{"formula": "α-quartz SiO₂", "sg": "#154", "case": "Cᵢ, charge +2, atom: C with 2 O at 1.26 to 1.28 Å and 1 Si at 1.88 Å, part of the defect", "xc": "r2SCAN", "remark": "metastable, as the same atoms form a lower defect", "ground-state q_Bader(C) [e]": 1.11}